Calculated properties

orthorhombic Ir$_{2}$AsPO$_{8}$ (Imm2, orthorhombic) was studied in r2SCAN+rVV10 (remark: doubtful: it includes the strain energy of another functional's geometry), where its ΔE$_{mix}$ vs. I41md IrAsO$_{4}$ and I41md IrPO$_{4}$ equals 8.470 meV per atom.